Simulation summary

Crystal & Case & Method & CBM depth below vacuum [eV] \\
\hline
SnBiSbTe₄ & 2D sheet, isotropic in-plane strain of +2% & HSE06@PBE & 4.38 \\
WMoSe₄ & 2D sheet & HSE06 hybrid DFT & 3.52 \\